DFT results

[r2SCAN+rVV10] ZnBi2O4 in C2/m, no. 12 (remark: doubtful: it relaxed to a cell whose proportions differ from the given one's by over 8%): harmonic mean of the directional hole effective masses = 0.973 mₑ
[r2SCAN meta-GGA] Ni7Zn3 in C2/m, no. 12, ferromagnetic (remark: doubtful): volume per atom = 11.1 A^3/atom
[DFT-LDA] HfV2N in Cmmm, no. 65, in the HfTi2N lattice: net magnetic moment μ = 0.07 μB/atom
[rev-vdW-DF2] HfMo2O8 in P-3m1: enthalpy of formation = -2.56 eV per atom
[rVV10] C4N5S3 in P-1, no. 2, +2% [010] uniaxial strain: density of electronic states g(E) within roughly 0.4 eV on either side of the Fermi level = 0.184 states/eV per atom, total energy per atom referenced to zero strain = 0.376 meV per atom, uniaxial tensile stress (negative in compression) = 0.469 GPa
[HSE06 hybrid DFT] CsPdO6Cl in P312, no. 149: computed lowest direct band-gap energy E_dir = 3.096 eV
[DFT-LDA] 2H-WSe2, applied [1-100]–[11-20] shear of +2.25% (remark: doubtful): electron effective mass = 0.44 mₑ
[r2SCAN meta-GGA] InMnVF6 in P-31c, no. 163: computed bandgap = 0.00 eV
[HSE12] NbWMoSe6 in Cm, no. 8, ε_biax = -2% in the (010) plane: computed bandgap = 0.00 eV
[DFT (PBEsol)] Mg2HgCdSe4 in P3m1: lowest zone-centre optic mode frequency (negative when imaginary) = 20.88 cm⁻¹
[DFT (PBEsol)] NaAu3ZrTe4 in P-42m: elastic constant C33 = 66.36 GPa, elastic constant C44 = 2.84 GPa, νH = 0.418
[HSE06 hybrid DFT] MnSe in P63/mmc, no. 194 (remark: not the ground state): computed bandgap = 0.00 eV; vs measured: MnSe (NaCl type, Fm-3m): band gap = 2.5 eV
[DFT-LDA] IrCuZnGa in I-4m2, no. 119 (remark: doubtful: it includes the strain energy of another functional's geometry): enthalpy of formation = -0.26 eV per atom
[rSCAN] YPd in Pm-3m (remark: doubtful: it includes the strain energy of another functional's geometry): energy difference ΔE with respect to the Cmcm phase = 42.62 meV per atom
[DFT-LDA] epsilon-Ti2N in P42/mnm, +4.5% shear strain between [110] and [001]: density of electronic states g(E) within roughly 0.2 eV on either side of the Fermi level = 0.475 states/eV per atom, total energy per atom referenced to zero strain = 11.42 meV per atom, τ = 6.891 GPa
[SevenNet-0 (machine-learned potential)] Ga7As6Sb in R3m, no. 160: elastic constant C44 = 19.50 GPa, νH = 0.313, empirical-model Hv = 3.465 GPa, longitudinal wave speed cL in a polycrystal = 4.062 km/s, shear sound speed (polycrystalline) = 2.119 km/s, Debye temperature (elastic) = 242.7 K